Simulation summary

Crystal  System  Functional  Near-Fermi-level density of states (DOS, window half-width ≈ 0.2 eV) [states/eV per atom]
Ir₃Mg₂Zn₆  (100) thin film, film thickness ~9 Å, plane indexed on the ordered lattice  GGA-PBEsol  0.484